DFT results

KV$_4$S$_8$ in #160, (10$\bar{1}$4) slab
functional: r²SCAN
energy of hydrogen adsorption with the regularized-restored SCAN (r²SCAN) functional: -0.18 eV
adsorption energy of OH calculated with the r²SCAN functional: 0.29 eV
r2SCAN adsorption energy of H relative to that of OH: -0.47 eV

Be$_3$ReO$_3$N$_2$H in #6
functional: r²SCAN+rVV10
crystal density: 6.27 g/cc
signed distance to the hull of all other phases (positive above): 19 meV per atom
energy of cohesion: 5.92 eV per atom